r²SCAN molecular dynamics predicts that the sulfur recoil atom in molybdenum disulfide (MoS2) (2H polytype, bonded to 3 Mo, 150-atom supercell at 0 K, r2SCAN+rVV10 lattice, recoil along [0.8 -1 0.2 -0.14], 60° off a bond direction, passing 1.4 Å from the S atom 2.8 Å ahead) (remark: not checked against measurements; from the kinematics of one head-on collision with a free atom) has a minimum incident Xe ion energy to transfer the threshold displacement energy (any surviving defect) of 19.8 eV and a threshold electron energy for any lasting knock-on damage of 158 keV.
r²SCAN molecular dynamics gives a recoiling W atom in WS2 (2H polytype, bonded to 6 S, 150-atom cell at 0 K, at r2SCAN+rVV10's lattice, kicked along [-1 0.5 0.5 0.29], 24° from pointing at a bonded neighbour, on a line that passes 1.0 Å from the S atom 2.2 Å ahead) (remark: not checked against measurements; from the kinematics of one head-on collision with a free atom) a minimum incident Xe ion energy to transfer the threshold displacement energy (any surviving defect) of 20.3 eV and a threshold electron energy for any lasting knock-on damage of 885 keV.